DFT results

compound, symmetry, theory, result
La2Rh6Sb, C2/m, DFT-r2SCAN, states at Fermi level with spin-orbit coupling 0.90 per eV per atom
orthorhombic MnHfSi2, "Immm, No. 71", DFT-r2SCAN, states at Fermi level with spin-orbit coupling 0.36 per eV per atom; cohesive energy with spin-orbit coupling 5.25 eV/atom
orthorhombic AgSrSb2, "Pnma, No. 62", r²SCAN+rVV10, states at Fermi level with spin-orbit coupling 0.52 per eV per atom
cubic In2Ir3La5, "I2_13, No. 199", DFT-r2SCAN, states at Fermi level with spin-orbit coupling 1.06 per eV per atom
USe2Cl, Cmcm, r²SCAN+rVV10, states at Fermi level with spin-orbit coupling 0.41 per eV per atom
triclinic PtPS4, "P-1, No. 2", r²SCAN+rVV10, states at Fermi level with spin-orbit coupling 0.60 per eV per atom; cohesive energy with spin-orbit coupling 3.77 eV/atom
orthorhombic Co6Hf5Sc, "Cmmm, No. 65", DFT-r2SCAN, states at Fermi level with spin-orbit coupling 0.37 per eV per atom; cohesive energy with spin-orbit coupling 5.58 eV/atom
tetragonal Pd4MgBa2Sb3, "P-4m2, No. 115", DFT-r2SCAN, states at Fermi level with spin-orbit coupling 0.48 per eV per atom
monoclinic Sn2CrTl3Te6, "C2/m, No. 12", r²SCAN+rVV10, states at Fermi level with spin-orbit coupling 0.37 per eV per atom
orthorhombic Ga4IrSr, "Cmcm, No. 63", DFT-r2SCAN, states at Fermi level with spin-orbit coupling 0.38 per eV per atom
monoclinic Co4Hf3As4, "Pm, No. 6", DFT-r2SCAN, states at Fermi level with spin-orbit coupling 0.34 per eV per atom
trigonal PuCl2, "P-3m1, No. 164", r²SCAN+rVV10, states at Fermi level with spin-orbit coupling 0.16 per eV per atom
orthorhombic Bi5InLa2, "Cmmm, No. 65", r²SCAN+rVV10, states at Fermi level with spin-orbit coupling 0.55 per eV per atom
orthorhombic La6SbS4, "Cmcm, No. 63", r²SCAN+rVV10, states at Fermi level with spin-orbit coupling 0.68 per eV per atom
hexagonal Sn2Ni4LaCa, "P-6m2, No. 187", DFT-r2SCAN, states at Fermi level with spin-orbit coupling 0.62 per eV per atom
Y3Bi2As, P-3m1, r²SCAN+rVV10, states at Fermi level with spin-orbit coupling 0.17 per eV per atom
cubic IrFeV6, "Pm-3, No. 200", DFT-r2SCAN, states at Fermi level with spin-orbit coupling 0.62 per eV per atom; cohesive energy with spin-orbit coupling 5.17 eV/atom
Ba4ZnSn, C2/c, DFT-r2SCAN, states at Fermi level with spin-orbit coupling 0.45 per eV per atom
hexagonal Sn2Cu4Hf3, "P-62m, No. 189", DFT-r2SCAN, states at Fermi level with spin-orbit coupling 0.34 per eV per atom
tetragonal Sn2MnHf5, "I4/mcm, No. 140", DFT-r2SCAN, states at Fermi level with spin-orbit coupling 0.59 per eV per atom
orthorhombic GaFeTa, "Imma, No. 74", DFT-r2SCAN, states at Fermi level with spin-orbit coupling 0.46 per eV per atom
monoclinic PtNb6Ti2, "C2/m, No. 12", DFT-r2SCAN, states at Fermi level with spin-orbit coupling 1.09 per eV per atom; cohesive energy with spin-orbit coupling 6.05 eV/atom
HfZr2NbO, P4/mmm, DFT-r2SCAN, states at Fermi level with spin-orbit coupling 0.55 per eV per atom; cohesive energy with spin-orbit coupling 6.39 eV/atom
monoclinic Ga2IrSr8, "C2/m, No. 12", DFT-r2SCAN, states at Fermi level with spin-orbit coupling 0.85 per eV per atom